Task: estimate the HSE06 result for a Ga vacancy with added 3 H near the interface of amorphous SiO2 on amorphous InGaZnO4 (model 2) (2.4 Å into the a-InGaZnO4 from interface 1) (remark: one site in one model).
Answer: total spin magnetization in charge state +2 0.00 Bohr magnetons

Q: What does HSE06 give for complex of one oxygen vacancy and 2 fluorine atoms near the a-Al2O3/a-InGaZnO4 interface (2.5 Å into the a-InGaZnO4 from interface 2) (remark: one site in one model)?
A: The total spin magnetization in charge state 0 is 0.00 Bohr magnetons.

Q: What does HSE06 give for a regular Si-Si bond with added H and NH2 near the interface of SiO2 on Si(001) (model 2) (1.9 Å deep in Si, measured from interface 1) (remark: one site in one model)?
A: The total spin magnetization in charge state 0 is 0.00 Bohr magnetons.

Q: What does HSE06 give for H interstitial near the nitrided SiO2/4H-SiC interface on the polar (0001) and (000-1) faces (2.1 Å into the 4H-SiC from interface 2, the C face, (000-1), of 4H-SiC against nitrided SiO2, bonded to 1 C at charge +1, bonded to 1 C at charge -1) (remark: one site in one model)?
A: The total spin magnetization in charge state -1 is 0.00 Bohr magnetons, the closest-neighbor bond length of the H atom, to C, charge state -1 is 1.111 Å and the atomic charge of H in the intrinsic atomic orbital basis, charge state -1 is 0.22 e.